Computed values

4H-SiC (P63mc) with Mn on 2.78% of the Si sites (1.3×10²¹ cm⁻³), periodic array of neutral dopants, site beside 4 C (quasi-cubic), at the undoped r2SCAN lattice, site symmetry 3m, no spin-orbit coupling by r2SCAN (remark: not checked against measurements) -> calculated intrinsic band gap of the host material 2.605 eV
P-4m2 InAlP2 doped with 1.4×10²¹ cm⁻³ Sn (12.5% of the In sites), atomically ordered alloy, neutral dopants on a regular lattice, r2SCAN cell of the dopant-free crystal, SOC off by HSE06 on r2SCAN geometries (remark: not checked against measurements) -> calculated intrinsic band gap of the host material 2.266 eV